Calculated properties

We ran GW (G0W0 from PBE) on trigonal ordered Ga0.5Al0.5N (P3m1, trigonal) (-1% biaxial strain in the (0001) plane) and found that its calculated bandgap is 3.94 eV.